Calculated properties

Compound; System; Functional; Remark; Result
bare (111) face of copper; "reaction Ru(tmm)(CO)3 → Ru(CO)3* + tmm* (Ru(tmm)(CO)3 = tricarbonyl(trimethylenemethane)ruthenium) at a full inhibitor layer of 1-hexyne (bound by BuCCH → C6H9* + ½ H2; 6.1 per nm²), 1.48 nm² cell, gas at 10 Pa"; transition-state theory on optB88-vdW//r2SCAN+rVV10; "not checked against measurements; from a constrained structure, not a true saddle; the final products' energy is unknown; the inhibitors move aside, over an unknown barrier; with estimated vibrations"; "lg(r_net / s⁻¹) per site, competing pathways excluded, T = 150 °C -50.4; lg(r_net / s⁻¹) per site, competing pathways excluded, T = 250 °C -40.9; lg(r_net / s⁻¹) per site, competing pathways excluded, T = 350 °C -34.4"
amorphous Al2O3 with 7.2 OH per nm²; "reaction O-H* + MoF6 → O-MoF5* + HF at a full inhibitor layer of acetic acid (bound by AcOH + OH* → C2H3O2* + H2O; 5.4 per nm²), 1.11 nm² cell, gas at 10 Pa"; transition-state theory on rev-vdW-DF2//r2SCAN+rVV10; "not checked against measurements; from a constrained structure, not a true saddle; its electronic state is in doubt; one patch of a glass that a learned potential made; the constraint may raise the top; the reference layer relaxed to a lower form; the slab has a lower form; the true top may be higher; with estimated vibrations"; "lg(r_net / s⁻¹) per site, competing pathways excluded, T = 250 °C -26.8; lg(r_net / s⁻¹) per site, competing pathways excluded, T = 400 °C -21.1; lg(r_net / s⁻¹) per site, competing pathways excluded, T = 550 °C -17.4"
bare Mo(110); "reaction Ru(EtCp)2 → C14H17Ru* + H* (by C-H scission; Ru(EtCp)2 = bis(ethylcyclopentadienyl)ruthenium) at a full inhibitor layer of pyridine (bound by pyridine → C5H4N* + ½ H2; 4.6 per nm²), 1.54 nm² cell, gas at 10 Pa"; transition-state theory on r2SCAN+rVV10; "not checked against measurements; assumes that the H is carried off; the inhibitors move aside, over an unknown barrier; with estimated vibrations"; "lg(r_net / s⁻¹) per site, competing pathways excluded, T = 150 °C -13.1; lg(r_net / s⁻¹) per site, competing pathways excluded, T = 250 °C -10.9; lg(r_net / s⁻¹) per site, competing pathways excluded, T = 350 °C -9.4"
O-terminated TiN(111) with 1 ML O on the sites of the next N layer and H on 1/3 of the O atoms; reaction O-H* + MoOF4 → O-MoF4(OH)*, 0.93 nm² cell, gas at 10 Pa; transition-state theory on rev-vdW-DF2//r2SCAN+rVV10; "this method missed its lab check on sticking probabilities; crowded by its periodic images; the adsorbed molecule is an ion; the product can fall back, so it assumes a further step that takes 1 s"; "lg(r_net / s⁻¹) per site, competing pathways excluded, T = 150 °C -5.1; lg(r_net / s⁻¹) per site, competing pathways excluded, T = 250 °C -4.7; lg(r_net / s⁻¹) per site, competing pathways excluded, T = 350 °C -6.0; lg(r_net / s⁻¹) per site, competing pathways excluded, T = 450 °C -7.0"
Cu2O(100) with 5.6 bridging OH/nm² (model of native copper oxide); "reaction O-H* + HfCl4 → O-HfCl3* + HCl at a full inhibitor layer of acetic acid (bound by AcOH + OH* → C2H3O2* + H2O; 5.6 per nm²), less one molecule per cell,, 1.43 nm² cell, gas at 10 Pa"; transition-state theory on rev-vdW-DF2//r2SCAN+rVV10; "not checked against measurements; an unconfirmed saddle; with estimated vibrations"; "lg(r_net / s⁻¹) per site, competing pathways excluded, T = 150 °C -2.3; lg(r_net / s⁻¹) per site, competing pathways excluded, T = 250 °C 0.3; lg(r_net / s⁻¹) per site, competing pathways excluded, T = 350 °C 0.4"
clean C54-TiSi2(001); "reaction [C4H10O3P]* + Ru(tmm)(CO)3 → [C4H10O3P]Ru(tmm)(CO)2* + CO (Ru(tmm)(CO)3 = tricarbonyl(trimethylenemethane)ruthenium) at a full inhibitor layer of butylphosphonic acid (bound by BuPO3H2 → PC4H10O3* + H*; 3.8 per nm²), less one molecule per cell,, 1.57 nm² cell, gas at 10 Pa"; transition-state theory on r2SCAN+rVV10; "not checked against measurements; an unconfirmed saddle; the slab has a lower form; with estimated vibrations"; "lg(r_net / s⁻¹) per site, competing pathways excluded, T = 150 °C -16.1; lg(r_net / s⁻¹) per site, competing pathways excluded, T = 250 °C -13.5; lg(r_net / s⁻¹) per site, competing pathways excluded, T = 350 °C -11.6"
hydroxylated monoclinic ZrO2 (-111) surface with a bridging OH density of 4.5 nm⁻²; reaction O-H* + Ru(tmm)(CO)3 → O-Ru(CO)3(tmm·H)* (Ru(tmm)(CO)3 = tricarbonyl(trimethylenemethane)ruthenium), 1.33 nm² cell, gas at 10 Pa; transition-state theory on r2SCAN+rVV10; "this method missed its lab check on sticking probabilities; a lower path may exist; the product can fall back, so it assumes a further step that takes 1 s; with estimated vibrations"; "lg(r_net / s⁻¹) per site, competing pathways excluded, T = 150 °C -6.8; lg(r_net / s⁻¹) per site, competing pathways excluded, T = 250 °C -8.1; lg(r_net / s⁻¹) per site, competing pathways excluded, T = 350 °C -8.9; lg(r_net / s⁻¹) per site, competing pathways excluded, T = 450 °C -9.6"
bare (0001) face of ruthenium; "reaction [C6H5N]H* + Ta(NMe2)5 → [C6H5N]Ta(NMe2)4* + HNMe2 (Ta(NMe2)5 = pentakis(dimethylamido)tantalum) at a full inhibitor layer of aniline (bound by aniline → C6H6N* + ½ H2; 1.9 per nm²), less one molecule per cell,, 1.57 nm² cell, gas at 10 Pa"; transition-state theory on r2SCAN+rVV10; "not checked against measurements; with estimated vibrations"; "lg(r_net / s⁻¹) per site, competing pathways excluded, T = 150 °C -3.5; lg(r_net / s⁻¹) per site, competing pathways excluded, T = 250 °C -4.0; lg(r_net / s⁻¹) per site, competing pathways excluded, T = 350 °C -4.4"